r2SCAN on r2SCAN+rVV10 geometries predicts that a surface Cu atom (bonded to 9 Cu, and to Cl of the adsorbate; 0.1 Å above the adsorbate-free surface's top heavy atom; one of 2 alike) beside intact adsorbed SbCl3 on clean Cu(111) (surface concentration Γ = 1.14 nm⁻²) (remark: at best metastable, as a reacted form is lower) has a ground-state partial charge on Cu from Bader analysis of 0.08 e and a final-state Bader charge of Cu, including the core-hole charge of 0.58 e.